Computed values

compound; case; functional; remark; E_seg at the most stable site, relative to a bulk CuAl₂ interstitial site (negative = bound) [eV]
interstitial nitrogen at the metastable variant of the coincidence interface of θ-phase CuAl₂(001) with Al termination and TaN(0001) with the WC structure and Ta termination; Γ = 1/1.08 atoms/nm², 3:15 interface supercell, twisted by 15°, TaN lattice strained 0.1% and -3.7%; r²SCAN; "not checked against measurements; an idealized interface, with no sites tried inside the TaN; the clean interface may be only metastable; it's nearly two separate defects in one place; may depend strongly on the coverage"; -0.57